A (0 1 0)-oriented surface of Sc$_2$IrCoGa$_4$ (space group #38) (4.1 Å thick) was studied in DFT-r2SCAN, where its work function φ equals 4.29 eV.
Within PET-MAD-S 1.6 (machine-learned potential), In$_8$Al (space group #139) is found to have a C11 of 41.67 GPa, a C12 of 38.49 GPa, a C13 of 36.08 GPa, a C33 of 49.33 GPa and a C44 of 3.40 GPa.
Substitutional cadmium on the aluminum site in Ti$_2$Al (space group #139) (1/9 substitution) was studied in DFT-r2SCAN, where its density of states within about 0.4 eV of the Fermi energy equals 0.769 states/eV per atom.
Substitutional antimony on the tellurium site in SrAgTeF (space group #129) (1/8 substitution) was studied in DFT-r2SCAN, where its substitution energy equals 1.44 eV.
A (0 0 1)-oriented surface of Fe$_{13}$Si$_2$ (space group #12) (14.0 Å thick) was studied in HSEsol, where its density of states within about 0.2 eV of the Fermi energy equals 0.304 states/eV per atom, its spin polarization P close to the Fermi level equals -18.91 % and its maximum spin magnetic moment on a single atom equals 3.269 μ_B.
Within SG4, Sc$_2$TeSeCl$_2$ (space group #15) (remark: doubtful: it includes the strain energy of another functional's geometry) is found to have an E$_{form}$ of -1.69 eV per atom.
Within DFT-r2SCAN, substitutional sulfur on the oxygen site (3-fold site) in Y$_6$BiO$_{12}$ (space group #148) (x_S = 4.17%) is found to have a density of states within about 0.4 eV of the Fermi energy of 0.001 states/eV per atom.
Within DFT-PBEsol, a neutral copper monovacancy (site 1 of 3) in Cu$_3$Zn (space group #12) (32-atom host supercell) is found to have a density of states within about 0.4 eV of the Fermi energy of 0.270 states/eV per atom.
Within DFT-PBEsol, YbNiAl (space group P-62m) is found to have a calculated band gap E$_g$ of 0.00 eV.
Within DFT-PBEsol, a (0 1 0)-oriented surface of CuIn$_3$ (space group #11) (7.9 Å thick) (remark: doubtful) is found to have a density of states within about 0.2 eV of the Fermi energy of 0.456 states/eV per atom.
Within DFT-PBEsol, neutral antisite sodium on the indium sublattice (site 2 of 2) in Na$_2$In$_2$GeSe$_6$ (space group #9) (44-atom simulation cell, with respect to the elemental phases) is found to have a ΔE$_f$ of 2.03 eV.
Within v2-sregTM, the (001) surface of layered perovskite Sr2RuO4 (space group I4/mmm) (6.3 Å film) is found to have a density of states within about 0.2 eV of the Fermi energy of 0.542 states/eV per atom.
Substitutional niobium on the molybdenum site in ScHfMo$_4$ (space group #216) (1/16 substitution) was studied in BEEF-vdW, where its density of states within about 0.4 eV of the Fermi energy equals 0.908 states/eV per atom.
Within r2SCAN+D3(BJ), a neutral oxygen monovacancy in NbOCl$_2$Br (space group #5) (30-atom simulation cell, with respect to the elemental phases) (remark: doubtful: it includes the strain energy of another functional's geometry) is found to have a ΔE$_f$ of 4.97 eV.
Within r2SCAN+D3(BJ), a neutral sulfur monovacancy (site 2 of 3) in Mo$_3$S$_3$Se$_2$Te (space group #156) (36-atom host supercell) (remark: doubtful) is found to have a total spin magnetic moment of the cell of 0.247 μ_B and a maximum spin magnetic moment on a single atom of 0.078 μ_B.
ZrIr$_2$Zn (space group #225) was studied in HSE12+SOC, where its density of states within about 0.2 eV of the Fermi energy equals 0.045 states/eV per atom.
Within DFT-HSE06, ZrGe$_3$O$_8$ (space group #3) is found to have a Θ$_D$ (elastic) of 598.3 K.
Within DFT-PBEsol, the (010) surface of Mg2CdZnS4 (space group Cm) (6.0 Å film) is found to have a valence band maximum below the vacuum level of 6.19 eV.
Within rMS-RPBEl, a neutral lanthanum monovacancy in Mg$_2$LaZn$_4$ (space group #139) (28-atom host supercell) is found to have a density of states within about 0.4 eV of the Fermi energy of 0.338 states/eV per atom.
Within DFT (LDA), ZrTi2Te6 (space group P-31m) (remark: doubtful: it includes the strain energy of another functional's geometry) is found to have an E$_{form}$ of -0.74 eV per atom.
Within r2SCAN+SOC, substitutional zinc on the nickel site in RuCoNi$_2$Si$_8$ (space group #69) (1/4 substitution) is found to have a density of states within about 0.4 eV of the Fermi energy of 0.225 states/eV per atom.
ZnCuW$_2$S$_8$ (space group #5) was studied in r2SCAN+rVV10, where its density of states within about 0.4 eV of the Fermi energy equals 0.318 states/eV per atom and its formation energy referenced to the C2/c phases of ZnWS$_4$ and CuWS$_4$ equals 5.817 meV atom⁻¹.
Within SevenNet-0 (machine-learned potential), Mn substituting for Ag in Ag2ZnSnS4 (space group I-42m) (1 in 8) is found to have a substitution energy of -0.86 eV.
Within DFT-r2SCAN, Ru substituting for Fe in Mo2FeB2 (space group P4/mbm) (1 in 6) is found to have a density of states within about 0.4 eV of the Fermi energy of 0.457 states/eV per atom, a spin polarization P close to the Fermi level of 6.89 %, a total spin magnetic moment of the cell of 13.56 μ_B and a maximum spin magnetic moment on a single atom of 2.519 μ_B.
A (10$\bar{1}$0)-oriented surface of TaWGe (space group #189) (18.3 Å thick) was studied in DFT-r2SCAN, where its E$_{surf}$ equals 2.54 J/m2.
Ga$_3$Al$_2$N$_3$P$_2$ (space group #160) was studied in DFT-HSE06, where its calculated band gap E$_g$ equals 0.00 eV.
Substitutional nickel on the rhodium site in InRhF$_6$ (space group #148) (1/4 substitution) was studied in DFT-PBEsol (remark: doubtful: the moment doesn't fit the electron count, so bands are partly filled on this k-mesh), where its total spin magnetic moment of the cell equals 1.965 μ_B and its maximum spin magnetic moment on a single atom equals 1.843 μ_B.
Substitutional gold on the copper site (next to 8 Al, 4 Cu and 2 Ni) in PtNi$_2$Cu$_3$Al$_6$ (space group #42) (1/6 substitution) was studied in DFT-PBEsol, where its unit-cell edge length a equals 5.931 angstrom, its unit cell dimension b equals 5.959 angstrom, its c equals 17.65 angstrom, its doped-site bond distance d$_{avg}$, averaged over the 14 nearest neighbours equals 2.783 angstrom and its lattice volume change on a per-atom basis equals 2.005 %.
In$_2$AlPSbAs (space group #6) was studied in BEEF-vdW, where its reflectance at 589 nm equals 38.86 %, its refractive index at a wavelength of 589 nm equals 4.019, its k (589 nm) equals 1.050, its refractive index at a wavelength of 193 nm equals 0.957 and its k (193 nm) equals 2.280.
Within rev-vdW-DF2, La$_8$P$_4$S$_3$ (space group #12) is found to have a density of states within about 0.4 eV of the Fermi energy of 0.598 states/eV per atom.
Within BEEF-vdW, Co substituting for Bi in tetragonal zircon BiVO4 (space group I41/amd) (1 in 8) is found to have a total spin magnetic moment of the cell of 3.999 μ_B and a maximum spin magnetic moment on a single atom of 2.822 μ_B.
A (0 1 0)-oriented surface of Fe$_2$Pd$_6$Cu (space group #69) (10.9 Å thick) was studied in DFT-HSE06, where its net spin moment equals 0.99 μB per atom.